DFT results

ordered Ge0.25Si0.75 (P3m1), Al dopant on a Si site (AlSi) (next to 1 Ge and 3 Si), 1/27 substitution
functional: LAK
remark: doubtful: it includes the strain energy of another functional's geometry
energy of substitution: 0.75 eV

scandium tantalate (I-4m2)
functional: HSEsol
calculated electronic band gap: 4.09 eV